Calculated properties

Calculations on RuPt3 in P4/nmm with DFT (r2SCAN) (remark: −2.46 eV on another face) yield a ΔE_S* (r2SCAN) of -2.676 eV.